According to r2SCAN+rVV10 with HSE06 band edges, Td-MoTe2/single-layer MoSe2 (remark: this method failed a lab check: a barrier's change between two contacts, against spectra) has an n-type barrier height of 0.959 eV and a p-type barrier height of 0.846 eV.
According to r2SCAN, a film of Ni3Mo on amorphous ZrO2 (remark: a learned potential made the glass; this method failed a lab check: effective work function on HfO₂) has an effective metal work function of 4.376 eV.
At the r2SCAN with hybrid band edges level, the amorphous Lu0.9Ca0.1O1.45/4H-SiC heterojunction (remark: a learned potential made the glass) shows a band offset VBM(semiconductor) − VBM(insulator) of 2.626 eV.
At the HSE06 + spin-orbit coupling level, the interface of GaAs0.4375P0.375Sb0.1875 with Ge, pseudomorphic on GaAs(110) shows a band offset VBM(first layer) − VBM(second layer) of -0.467 eV, a calculated band gap Eg of the first layer of 1.389 eV and a calculated band gap Eg of the second layer of 0.711 eV.
According to r2SCAN+rVV10 with HSE06 band edges, Pm-3m NdZn(110) on Pn-3m Cu2O(110) (remark: this method failed a lab check: a barrier's change between two metals on one substrate; 4f levels left out) has an n-type barrier height of 0.77 eV and a p-type barrier height of 1.18 eV.
At the a dielectric-dependent hybrid + spin-orbit coupling level, the interface of YScO3 with Sr0.5Pb0.5SnO3, pseudomorphic on NdScO3(001) (remark: this method failed a lab check: barrier for electrons) shows a band offset CBM(second layer) − CBM(first layer) of -2.635 eV.
According to r2SCAN, the amorphous Ta0.9Nb0.1O2.5/Si heterojunction (remark: a learned potential made the glass; this method failed its lab check) has a density of the dielectric of 6.322 g/cm^3 and an ion-clamped dielectric constant of the insulator of 3.926.
At the r2SCAN with hybrid band edges level, amorphous Hf2Lu2O7 on GaN (remark: a learned potential made the glass; this method failed a lab check: barrier for electrons) shows a band offset CBM(insulator) − CBM(semiconductor) of 1.788 eV.
At the r2SCAN+rVV10 with HSE06 band edges level, F-43m GaSb(110) on Pnma GeSe(001) shows a band offset VBM(film) − VBM(substrate) of 0.16 eV and a band offset CBM(film) − CBM(substrate) of -0.56 eV.
At the r2SCAN+rVV10 with HSE06 band edges level, Pd(100)/single-layer ZrS3 (remark: the sheet didn't stay whole; this method failed a lab check: a barrier's change between two contacts, against spectra) shows an n-type barrier height of 0.521 eV and a p-type barrier height of 1.503 eV.
At the dielectric-dependent PBE0 level, the amorphous Zr0.9Ta0.1O2.05/Si heterojunction (remark: a learned potential made the glass; this method failed its lab check) shows a calculated Eg,ins of 5.444 eV.
At the r2SCAN level, S in place of As at the interface of Pt(001) on GaAs(001) (0.78×10¹⁴ per cm²) (remark: the reference site may not be converged; an idealized interface; this method failed its lab check on Si and Ge) shows an impurity segregation energy (interface minus bulk GaAs) of -1.09 eV.
At the r2SCAN with HSE06 band edges level, H-terminated diamond(111) with an Yb3Si5 overlayer (remark: this method failed its lab check) shows an n-type barrier height of 3.98 eV and a p-type barrier height of 1.32 eV.
According to r2SCAN+rVV10, R-3m Bi3Se4(0001) on P21/c La2SiO5(100) has a minimum interfacial distance of 3.00 Å and an interface dipole Δ of 0.43 eV.
According to r2SCAN+rVV10, BeO2H2(001) grown on BAsO4(100) has an ideal work of separation of 0.90 J m⁻², a minimum interfacial distance of 1.49 Å and an interface dipole Δ of -2.24 eV.
At the r2SCAN with HSE06 band edges level, Si(001) with an Ir2Si overlayer, with segregated Ga (remark: this method failed its lab check) shows an n-type barrier height of 0.65 eV and a p-type barrier height of 0.47 eV.